DFT results

DFT-r2SCAN gives BaMg₂₀B₃₂ (P6̄m2) (spin-restricted) a formation energy of -0.13 eV/atom. DFT-r2SCAN gives FeCoP (P6̄2m) a formation energy of -0.42 eV/atom. DFT-r2SCAN gives InGaF4 (Pnma) a formation energy of -2.42 eV/atom. r2SCAN+D4 predicts that Bi4Se3S3 (Pmc21) has a formation energy of -0.43 eV/atom. DFT-r2SCAN gives YbSiO₃ (C2/c) a formation energy of -3.17 eV/atom. DFT-r2SCAN gives TlGa₁₂As₁₃ (R3) a formation energy of -0.41 eV/atom. r2SCAN+rVV10 gives K₂ZnSnTe₄ (I4̄2m) a formation energy of -0.77 eV/atom. DFT-r2SCAN gives Li2Pd3Be2 (I4/mmm) a formation energy of -0.49 eV/atom. DFT-r2SCAN gives MnTi₂O₆ (P2₁/c) a formation energy of -2.86 eV/atom. DFT-r2SCAN gives CuAu₃Al₂ (Pmc2₁) a formation energy of -0.31 eV/atom. DFT-r2SCAN gives Ba₂Pt₂In (C2/c) a formation energy of -0.85 eV/atom. r2SCAN+rVV10 predicts that Al16O3 (P3m1) has a formation energy of -0.78 eV/atom.